Computed values

crystal & space group & functional & calculated bandgap [eV] \\
\hline
TiVN2 & R-3m & r²SCAN+rVV10 & 0.00 \\